formula & space group & case & theory & result \\
\hline
Na2CuAsO4 & P1 & on the lattice of Ag2CuAsO4 & B1WC & calculated smallest valence-to-conduction band gap at the same k-point 2.197 eV \\
cubic strontium boride (SrB6) & Pm-3m & -0.75% uniaxial strain along [110] & PET-OMat-S (machine-learned potential) & cell volume per atom 10.5 Å^3/atom \\
monoclinic ordered Rb1.5Na0.5AuAs & Pm & - & r2SCAN & harmonic mean of the directional hole effective masses 1.554 m_0 \\
trigonal LaMg2As2 & P-3m1 & - & PET-MAD-S 1.6 (machine-learned potential) & cell volume per atom 24.2 Å^3/atom \\